Simulation summary

amorphous Ga-Zn mixed oxide with a molar Ga-to-Zn ratio of 1:1, Zn atom (neighbours O at 1.91, 1.91 and 1.93 Å; nearest metal Zn at 2.91 Å; 2.23 Å from the defect) at an O vacancy (charge +1; the missing O was bonded to 2 Ga and 1 Zn; nearest metals Ga at 1.8 Å, Zn at 2.2 Å, Ga at 2.9 Å, Zn at 2.9 Å and Ga at 3.2 Å) / DFT (r2SCAN) (remark: not checked against measurements; a learned potential made the glass; the isotropic part lacks core polarization; this form is never the stable one in HSE06) / ⁶⁷Zn Fermi contact coupling constant 32.1 MHz / smallest-magnitude principal value of the ⁶⁷Zn hyperfine tensor 27.2 MHz / principal ⁶⁷Zn HFCC (middle in magnitude) 31.2 MHz / ⁶⁷Zn hyperfine principal value (largest in magnitude) 38.0 MHz
electron-impact ion-pair formation from gas-phase MoCl2(NH2) yielding MoCl2⁺ and NH2⁻ / CCSD(T)//ωB97X-D3(BJ) (remark: not checked against measurements) / 0 K thermochemical threshold energy 11.59 eV